Q: What does r2SCAN give for orthorhombic ThCoC₂ [Amm2, orthorhombic]?
A: The density is 9.96 g/cm³, the energy above competing phases is -35 meV/atom, the cohesive energy is 6.80 eV/atom and the states at Fermi level is 0.48 per eV per atom.

Q: What does HSE06 give for Mg2B2O5 [P-1]?
A: The theoretical least direct gap is 7.24 eV, the density is 2.91 g/cm³ and the energy above competing phases is -11 meV/atom.
Measurements on it find a density of 2.92 g/cm³ (triclinic).

Task: estimate the r2SCAN+rVV10 result for the (132) surface of Hg2ZnTe3 [Imm2].
Answer: surface energy 0.3 J/m2

Q: What does r2SCAN+U give for orthorhombic MgVO₃ [Cmcm, orthorhombic]?
A: The free path beyond which half of the heat is carried at 300 K by the Boltzmann equation in r2SCAN+U is 65.4 nm, the share of the heat-carrying phonons' scattering that is by four-phonon collisions at 300 K by the Boltzmann equation in r2SCAN+U is 22.3 % and the rise in the lattice thermal conductivity in r2SCAN+U at 300 K with one isotope of each element is 0.63 %.